First-principles data

compound, symmetry, case, method, remark, activation energy of diffusion at a fixed vacancy concentration [eV]
OsAl, "Pm-3m, cubic", "silver diffusion via vacancies, on Al's site, paired with a vacancy of Al", optB86b-vdW on r2SCAN geometries, the same calculation in r2SCAN missed its lab check; an upper bound, 2.42
TiAlN2, I41/amd, "Be migration by the vacancy mechanism, an ordered alloy, on N's site, paired with a vacancy of N", r2SCAN, this method missed its lab check, 1.79
RhSi, "Pnma, orthorhombic", "lithium diffusion via vacancies, on Si's site, paired with a vacancy of Si, axes b < a < c", optB86b-vdW on r2SCAN geometries, the same calculation in r2SCAN missed its lab check, 0.53
Ni2Al3, P-3m1, "Ir migration by the vacancy mechanism, on Al's site, paired with a vacancy of Al", optB86b-vdW on r2SCAN geometries, the same calculation in r2SCAN missed its lab check, 0.97
WC, "P-6m2, hexagonal", "antimony diffusion via vacancies, on C's site, paired with a vacancy of C", RPBE on r2SCAN geometries, the same calculation in r2SCAN missed its lab check, 3.64
HfN, Fm-3m, "Bi migration by the vacancy mechanism, on N's site, paired with a vacancy of N", r2SCAN, this method missed its lab check, 2.68
TiB2, P6/mmm, "Ir migration by the vacancy mechanism, on Ti's site, paired with a vacancy of Ti", RPBE on r2SCAN geometries, the same calculation in r2SCAN missed its lab check; may not be converged with the cell's size, 4.48
NbSi2, "P6222, hexagonal", "chromium diffusion via vacancies, on Nb's site, paired with a vacancy of Nb", optB86b-vdW on r2SCAN geometries, the same calculation in r2SCAN missed its lab check; an upper bound, 4.49